Tl2SnTeS5 in Cmc21
functional: r2SCAN+rVV10
electron occupation of the 6s subshell per thallium atom: 1.9
centre of gravity of the occupied Tl 6s states with respect to the top of the valence band: -4.35 eV
electron occupation of the 6p subshell per thallium atom: 1.0
electron occupation of the 5s subshell per tin atom: 1.2
centre of gravity of the occupied Sn 5s states with respect to the top of the valence band: -9.06 eV
electron occupation of the 5p subshell per tin atom: 2.0